hydroxylated m-HfO2 (-111) bearing 2.3 on-top and 2.3 bridge-bonded OH/nm², after replacement of OH by F at 4.6/nm², one impact of a neutral 25 eV Ar atom, perpendicular incidence, target point 0.1 Å from the highest Hf, line 1.88 Å from F lying 0.6 Å above the top and 0.10 Å from Hf lying 0.4 Å below the top, substrate at 0 K, depth zero at the host's highest atom and negative above it / r²SCAN molecular dynamics (remark: the total energy wasn't well conserved; one trajectory, not a mean) / potential energy change ΔV at 1.2 fs along the trajectory: -0.02 eV / potential energy change ΔV at 7.1 fs along the trajectory: -0.06 eV / potential energy change ΔV at 13 fs along the trajectory: -0.06 eV / potential energy change ΔV at 18.9 fs along the trajectory: 0.57 eV / potential energy change ΔV at 24.9 fs along the trajectory: 7.28 eV / potential energy change ΔV at 30 fs along the trajectory: 20.72 eV
β-Si3N4(0001) with 6.0 F per nm² and 6.0 NH per nm², recoil ejection of H from the surface, kick 50° from the outward normal at a random open azimuth to the H atom, which has 1 H-N bond to the surface and lies 0.45 Å below the highest atom, 1.50 nm² cell at 0 K, one trajectory after a recoil of 7.674 eV / r²SCAN molecular dynamics / potential energy change ΔV at 2.5 fs along the trajectory: 2.46 eV / potential energy change ΔV at 14.07 fs along the trajectory: 5.30 eV / potential energy change ΔV at 23.62 fs along the trajectory: 6.07 eV / potential energy change ΔV at 29.57 fs along the trajectory: 5.96 eV / potential energy change ΔV at 34.5 fs along the trajectory: 5.89 eV / potential energy change ΔV at 39.26 fs along the trajectory: 5.69 eV